Computed values

formula & system & method & result \\
\hline
the gas-phase protolysis Hf(CH3O)4 + HCOOH → Hf(CH3O)3(HCOO) + CH3OH & - & ωB97X-D3(BJ) & length of the newly formed Hf–O bond in the first product 2.23 Å; BO_Mayer(Hf–O) of the new bond in product 1 0.93; net atomic charge of Hf in the first product by Hirshfeld partitioning 0.84 e; length of the newly formed H–O bond in the second product 0.96 Å; Mayer bond order (MBO) of the newly formed H–O bond in the second product 0.98 \\
transition state of the gas-phase reaction Hf(CH3O)3Cp + SiH(OSiH3)3 → HfH(CH3O)2Cp + Si(OCH3)(OSiH3)3 & singlet path, step 1 of 2; second reactant: a molecular model of a hydride; surface modeled: silica & ωB97X-D3(BJ) & scissile Hf–O bond distance 1.99 Å; Mayer bond order for the hafnium–oxygen bond that undergoes cleavage in the reaction 0.85; scissile Si–H bond distance 1.47 Å; Mayer bond order for the silicon–hydrogen bond that undergoes cleavage in the reaction 0.95; Hf–H separation for the bond created by the reaction 2.84 Å; Mayer bond index of the Hf-H bond that the reaction creates 0.03 \\
the gas-phase protolysis HfI4 + H2O2 → Hf(OOH)I3 + HI & - & ωB97X-D3(BJ) & length of the newly formed Hf–O bond in the first product 1.99 Å; BO_Mayer(Hf–O) of the new bond in product 1 1.32; net atomic charge of Hf in the first product by Hirshfeld partitioning 0.48 e; length of the newly formed H–I bond in the second product 1.61 Å; Mayer bond order (MBO) of the newly formed H–I bond in the second product 0.99 \\
product complex of the gas-phase reaction Hf(CH3)2Cp2 + HOSiH2OSiH2OH → Hf(OSiH2OSiH2OH)(CH3)2Cp + CpH & singlet; path: direct proton transfer from the second OH; second reactant: a molecular model of a pair of neighbouring silanols; surface modeled: silica & ωB97X-D3(BJ) & Hf–O separation for the bond created by the reaction 2.01 Å; Mayer bond index of the Hf-O bond that the reaction creates 0.86; H–C separation for the bond created by the reaction 1.11 Å; Mayer bond index of the H-C bond that the reaction creates 0.92; H–O separation for the bond created by the reaction 0.98 Å; Mayer bond index of the H-O bond that the reaction creates 0.84 \\